| Formula | Space group | Case | Theory | Remark | Result |
|---|---|---|---|---|---|
| ScTi₂Al₄ | No. 139 | - | HSE | - | electronic density of states near the Fermi level (within about 0.4 eV) 0.622 states/eV per atom |
| Ba₅Ca | No. 38 | - | r²SCAN | - | unit-cell edge length a 7.252 Å; length of lattice vector b 4.387 Å; c lattice constant 23.15 Å |
| RhIn₂ | No. 225 | - | LDA | - | formation enthalpy -0.32 eV per atom |
| V₅Ni | No. 65 | - | GGA-PBEsol | - | Debye temperature (elastic) 433.8 K |
| PtPd₃Te₈ | No. 164 | (101̄0) surface, 3.5 Å film | r²SCAN | - | surface energy per unit area 0.24 J m-2 |
| Mo2STe3 | P-6m2 | neutral S-on-Mo antisite (site 2 of 3), 36-atom cell | rVV10 | doubtful: the moment doesn't fit the electron count, so bands are partly filled on this k-mesh | total magnetic moment per cell 0.596 μ_B; maximum spin magnetic moment on a single atom 0.141 μ_B |
| Fe5Co3Pt8 | Pm | Ga substituting for Fe (site 3 of 5), 1 in 10 | GGA-PBEsol | - | energy of substitution -0.79 eV |
| Ti₂TaNi | No. 123 | - | MACE-MPA-0 (machine-learned potential) | doubtful: it relaxed to a cell whose proportions differ from the given one's by over 8% | V/N 15.5 Å^3/atom |
| Cu₅Al₂Si | No. 139 | - | LDA | doubtful: it includes the strain energy of another functional's geometry | formation enthalpy -0.11 eV per atom |
| ScIn₂N₃ | No. 164 | Hf substituting for Sc (Hf_Sc), 1 in 4 | r²SCAN | - | unit-cell edge length a 3.270 Å; c lattice constant 7.987 Å; ⟨dNN⟩ (dopant site, 6-fold coordination) 2.238 Å; lattice volume change on a per-atom basis 1.058 % |
| Ga₇Te₁₀ | No. 155 | neutral Te vacancy defect (Vac_Te) (site 1 of 5), 34-atom cell, Ga-rich | AM05 | doubtful: it includes the strain energy of another functional's geometry | defect formation energy 2.11 eV |
| Zn₂Sn₂PAs₃ | No. 5 | Si substituting for P (Si_P), 1 in 4 | r²SCAN | - | unit-cell edge length a 13.08 Å; length of lattice vector b 5.810 Å; c lattice constant 5.796 Å; ⟨dNN⟩ (dopant site, 4-fold coordination) 2.479 Å; lattice volume change on a per-atom basis 0.315 % |